Calculated properties

crystal & space group & case & functional & remark & result \\
\hline
MgAl2O4 spinel & Fd-3m & Ni on Al's site & DD-RSH-CAM & - & d$_{min}$(Ni–O), q = +1 1.89 Å; displacement of Ni from the lattice site in charge state +1 0.00 Å; d$_{min}$(Ni–O), q = 0 1.96 Å; displacement of Ni from the lattice site in charge state 0 0.00 Å; d$_{min}$(Ni–O), q = -1 2.06 Å; displacement of Ni from the lattice site in charge state -1 0.00 Å \\
tetragonal germanium(IV) oxide & - & Ni$_{\mathrm{Ge}}$ defect & hybrid DFT (HSE06) & - & d$_{min}$(Ni–O), q = 0 1.86 Å; displacement of Ni from the lattice site in charge state 0 0.00 Å; d$_{min}$(Ni–O), q = -1 1.88 Å; displacement of Ni from the lattice site in charge state -1 0.00 Å; d$_{min}$(Ni–O), q = -2 1.99 Å; displacement of Ni from the lattice site in charge state -2 0.00 Å \\
cubic SrTiO3 & Pm-3m & Ni on Ti's site & DFT (r2SCAN) & this charge state isn't settled & d$_{min}$(Ni–O), q = +2 1.82 Å; displacement of Ni from the lattice site in charge state +2 0.19 Å \\